Simulation summary

SOGGA11-X run on In3GaAl2Sb6 (Pmm2, No. 25) finished: calculated smallest direct gap = 2.348 eV
DFT-HSE06 run on Mg2AgInSe4 (I-42m), +1.5% biaxial strain in the (100) plane, other dimensions held finished: calculated smallest direct gap = 2.075 eV, energy relative to the unstrained cell = 3.809 meV/atom, mean in-plane stress, positive in tension = 1.442 GPa